| formula | space group | method | remark | result |
|---|---|---|---|---|
| monoclinic La2C2Te | #15 | r2SCAN meta-GGA | metallic, and in good metals electrons carry most of the heat | Pugh ratio (K/G) 2.40; longitudinal wave velocity 4.17 km s⁻¹; speed of sound (transverse waves) 2.16 km s⁻¹; mean acoustic wave velocity 2.42 km s⁻¹; Debye characteristic temperature 250 K; minimum lattice thermal conductivity κ_min 0.57 W/(m K) |
| tetragonal MgTi4Ir5 | #123 | r2SCAN meta-GGA | - | absorption cross section per particle volume (C_abs/V) for a small sphere immersed in water, 400 to 700 nm 10 μm²/μm³; absorption cross section per particle volume (C_abs/V) for a small sphere immersed in water, 700 to 1350 nm 4.1 μm²/μm³ |
| monoclinic Mg2NiIrO6 | #14 | r2SCAN+U | - | saturation magnetisation μ_0M_s 0.12 T |
| LaAgGa2Al4 | P4/mmm | r2SCAN meta-GGA | - | Ga 4s PDOS per atom integrated over occupied states 1.0; DOS-weighted average of E − EF over occupied Ga 4s states -7.56 eV; Ga 4p PDOS per atom integrated over occupied states 2.4; DOS-weighted average of E − EF over occupied Ga 4p states -3.47 eV; Al 3p PDOS per atom integrated over occupied states 2.1; DOS-weighted average of E − EF over occupied Al 3p states -3.91 eV |
| monoclinic LaYCo2Sn2C | #8 | r2SCAN meta-GGA | - | absorption cross section per particle volume (C_abs/V) for a small sphere immersed in water, 400 to 700 nm 16 μm²/μm³; absorption cross section per particle volume (C_abs/V) for a small sphere immersed in water, 700 to 1350 nm 5.8 μm²/μm³ |
| rhombohedral TlEuS2 | #166 | HSE06 hybrid DFT | - | computed band gap Eg 0.42 eV |
| orthorhombic Cu7Cd4As | #58 | r2SCAN meta-GGA | - | interband contribution to ε2 at 0.5 eV 98; interband contribution to ε2 at 0.75 eV 61; interband contribution to ε2 at 1 eV 48; interband contribution to ε2 at 1.25 eV 43; interband contribution to ε2 at 1.5 eV 34; interband contribution to ε2 at 2 eV 21 |
| orthorhombic La2RhSi3 | #69 | r2SCAN meta-GGA | - | La 5d PDOS per atom integrated over occupied states 2.1; DOS-weighted average of E − EF over occupied La 5d states -2.44 eV; La 4f PDOS per atom integrated over occupied states 0.2; DOS-weighted average of E − EF over occupied La 4f states -1.69 eV; Rh 4d PDOS per atom integrated over occupied states 8.4; DOS-weighted average of E − EF over occupied Rh 4d states -2.44 eV |
| freboldite (cobalt(II) selenide) | - | r2SCAN meta-GGA | - | 3d-projected local density of states at the Fermi level per eV per cobalt atom 0.61; 4p-projected local density of states at the Fermi level per eV per selenium atom 0.35 |
| monoclinic La3NiCu | #12 | r2SCAN meta-GGA | - | La 5d PDOS per atom integrated over occupied states 2.4; DOS-weighted average of E − EF over occupied La 5d states -1.49 eV; La 4f PDOS per atom integrated over occupied states 0.1; DOS-weighted average of E − EF over occupied La 4f states -1.33 eV; Ni 3d PDOS per atom integrated over occupied states 8.8; DOS-weighted average of E − EF over occupied Ni 3d states -2.04 eV |
| LiNiGaF6 | P42nm | r2SCAN+U | - | total magnetic moment per atom 0.00 μ_B/atom |
| PaNpO6 | I4/mmm | r2SCAN meta-GGA | - | atomic volume 18.5 Å³ per atom |